Calculated properties

r2SCAN+rVV10 predicts that P4/mmm TaRu(101) on F-43m GaP(110) (remark: this method failed a lab check: work of separation) has a work per unit area to separate the interface into two free surfaces of 2.78 J m-2. r2SCAN+rVV10 predicts that a tetragonal InGaAs2 (112) [zincblende (110)]/rhombohedral CuAlO2 (01-12) stack has a work per unit area to separate the interface into two free surfaces of 0.801 J m-2, a shortest interfacial contact distance of 2.16 Å and an interfacial dipole of 0.468 eV. r2SCAN+rVV10 with HSE06 band edges predicts that C2/c Y2SiO5(20-1) on P-4m2 CdZnTe2(100) [zincblende (110)] has a band offset VBM(Y2SiO5) − VBM(CdZnTe2) of -2.88 eV and a band offset CBM(Y2SiO5) − CBM(CdZnTe2) of 2.16 eV. r2SCAN gives Hf3Pt/Al2O3 (remark: a learned potential made the glass; this method failed a lab check: effective work function on HfO₂) a metal gate effective work function of 3.80 eV. r2SCAN+rVV10 gives C2/m As2Te3(100) on P63mc PbI2(0001) [4H polytype] a work per unit area to separate the interface into two free surfaces of 0.164 J m-2, a shortest interfacial contact distance of 3.79 Å and an interfacial dipole of 0.0522 eV. r2SCAN+rVV10 gives a cubic ErMg (111)/hexagonal Ru (0001) stack a work per unit area to separate the interface into two free surfaces of 3.50 J m-2, a shortest interfacial contact distance of 2.65 Å and a work function difference (ErMg minus Ru) of -2.21 eV. r2SCAN+rVV10 predicts that Fm-3m ScS(100) on Fm-3m Al(110), fit 3 has a work per unit area to separate the interface into two free surfaces of 1.03 J m-2, a shortest interfacial contact distance of 2.63 Å and a work function difference (ScS minus Al) of -1.46 eV. r2SCAN+rVV10 with HSE06 band edges predicts that the hexagonal ZnS (10-10)/tetragonal RbN3 (100) interface has a band offset VBM(ZnS) − VBM(RbN3) of 0.453 eV and a band offset CBM(ZnS) − CBM(RbN3) of -1.66 eV. r2SCAN gives potassium in copper at 800 K an intergranular segregation free energy of -1.80 eV, a minimum segregation energy of -1.99 eV and a volume change per solute atom of 16.7 Å^3. r2SCAN+rVV10 predicts that Pmn21 Cu2ZnSiS4(010) on R-3m NaInSe2(01-12) has a work per unit area to separate the interface into two free surfaces of 0.230 J m-2, a shortest interfacial contact distance of 2.50 Å and an interfacial dipole of 0.375 eV. r2SCAN+rVV10 with HSE06 band edges gives In (101) on Al2O3 (0001) (corundum type) an n-SBH of 4.86 eV. r2SCAN gives the (321) surface of θ-CuAl2 [I4/mcm, tetragonal] a surface energy σ of 1.27 J m-2. r2SCAN+rVV10 gives Li (110) on BaO-terminated cubic perovskite-structured BaZrO3 (001) an interfacial distance of 2.62 Å. r2SCAN+rVV10 gives the TiC (100)–single-layer InSe interface an unrelaxed interfacial cleavage energy of 0.361 J m-2, an interlayer distance of 3.21 Å, a WF of the contact of 4.64 eV and a vacuum level shift on adding the 2D layer of -0.0330 eV. r2SCAN with HSE06 band edges gives ZnS (110) covered by Be (remark: this method failed a lab check: a barrier's change between two contacts on one III–V crystal; this method failed a lab check: a barrier's change between two nitrides or other such compounds on Si or Ge) an n-SBH of 1.03 eV and a p-SBH of 2.32 eV. r2SCAN+rVV10 predicts that an orthorhombic W2C (111)/tetragonal Ca2ZnN2 (001) stack (remark: this method failed a lab check: work of separation) has a work per unit area to separate the interface into two free surfaces of 2.68 J m-2. r2SCAN+rVV10 with HSE06 band edges gives the cubic Nb (110)/tetragonal Ga2AsP (100) [zincblende (110)] interface (remark: this method failed a lab check: a barrier's change between two metals on one substrate) an n-SBH of 0.844 eV and a p-SBH of 0.915 eV. r2SCAN+rVV10 predicts that an orthorhombic Sr2Si (010)/rhombohedral Al2O3 (0001) stack, coincidence cell 2 has a work per unit area to separate the interface into two free surfaces of 2.18 J m-2, a shortest interfacial contact distance of 2.34 Å and an interfacial dipole of 1.53 eV. r2SCAN+rVV10 with HSE06 band edges gives the cubic CaO (100)/cubic NaH (100) interface a band offset VBM(CaO) − VBM(NaH) of -0.422 eV and a band offset CBM(CaO) − CBM(NaH) of -0.00604 eV. r2SCAN+rVV10 with HSE06 band edges predicts that the V (110)–single-layer MoSe2 interface (remark: this method failed a lab check: a barrier's change between two contacts, against spectra) has an n-SBH of 0.847 eV and a p-SBH of 0.958 eV. r2SCAN+rVV10 predicts that a trigonal HfS2 (0001)/orthorhombic GeSe (100) stack has a work per unit area to separate the interface into two free surfaces of 0.314 J m-2, a shortest interfacial contact distance of 3.29 Å and an interfacial dipole of 0.458 eV. r2SCAN+rVV10 predicts that Ta (110) on Ti-terminated 211 MAX-structured Ti2SC (0001) has a reversible work per unit area to separate the interface into two free surfaces of 4.42 J m-2, a work of adhesion (lesser of the work of separation and twice the metal surface energy) of 4.42 J m-2, a contact angle (CA) of 57.0 deg and an interfacial distance of 2.52 Å. r2SCAN gives tetragonal Mg2Ir5BeB2 [P4/mbm, tetragonal] a net magnetization of 0.00 μB/atom. r2SCAN+rVV10 with HSE06 band edges predicts that the tetragonal NbGa3 (112)/trigonal CaSb2O6 (10-12) interface (remark: this method failed a lab check: a barrier's change between two metals on one substrate) has an n-SBH of 0.551 eV and a p-SBH of 4.25 eV.